We ran r2SCAN meta-GGA on hexagonal YPdAl [P-62m] and found that its phonon energy below which half of the resistivity at 77 K lies is 11 meV. When SrCaN [C2/m] is calculated with r2SCAN meta-GGA, the phonon energy below which half of the resistivity at 77 K lies is 16 meV. When Rh6SnSb [Fm-3m] is calculated with PBEsol + SOC, the phonon energy below which half of the resistivity at 77 K lies is 16 meV. When Mg3Ni2Al [Fd-3m] is calculated with r2SCAN meta-GGA, the phonon energy below which half of the resistivity at 77 K lies is 19 meV. When MgPd5P [P4/mmm] is calculated with r2SCAN meta-GGA, the phonon energy below which half of the resistivity at 77 K lies is 12 meV. We ran r2SCAN meta-GGA on RhSn [P2_13] and found that its phonon energy below which half of the resistivity at 77 K lies is 13 meV. When Sr3Al2Ge2 [Immm] is calculated with r2SCAN meta-GGA, the phonon energy below which half of the resistivity at 77 K lies is 14 meV. When antiperovskite La3PbC is calculated with r2SCAN meta-GGA, the phonon energy below which half of the resistivity at 77 K lies is 8.3 meV.